## ordered Hf0.5Zr0.5O2 (Pc, monoclinic), Y_Zr-Ti_Hf associate, polar orthorhombic phase, Hf and Zr in alternate (001) planes, charge 0, spin 1/2, about C1 symmetry, nucleus: O with 2 Hf at 2.07 to 2.12 Å, 1 Zr at 2.21 Å and 1 Y at 3.02 Å, 2.78 Å from the atom with the most spin
r²SCAN on HSE06 geometries results
remark: a lower, rearranged state exists
C_Q(¹⁷O): 0.78 MHz
net spin within the atom's Voronoi cell: 0.036 electrons

## monoclinic HfO2 (P2_1/c, monoclinic), Ta_Hf-Al_Hf associate, charge +1, spin 1/2, about C1 symmetry, nucleus: O with 3 Hf at 2.03 to 2.16 Å, 2.94 Å from the atom with the most spin
r²SCAN on HSE06 geometries results
remark: a lower, rearranged state exists
C_Q(¹⁷O): -0.98 MHz
net spin within the atom's Voronoi cell: 0.030 electrons

## m-ZrO2, Nb_Zr center, charge 0, spin 1/2, about C1 symmetry, nucleus: O with 1 Nb at 2.13 Å and 3 Zr at 2.16 to 2.27 Å, 2.13 Å from the atom with the most spin
PBEsol on HSE06 geometries results
remark: the sign means little, as η is near 1
C_Q(¹⁷O): 1.06 MHz

## alpha-Al2O3, Ga_Al-Cl_O associate, charge 0, spin 1/2, about C1 symmetry, nucleus: O with 3 Al at 1.83 to 1.93 Å and 1 Ga at 1.98 Å, 1.98 Å from the atom with the most spin
HSE06 results
remark: this charge is never the stable one; the sign means little, as η is near 1
C_Q(¹⁷O): 1.63 MHz
EFG asymmetry (V_xx − V_yy)/V_zz: 0.96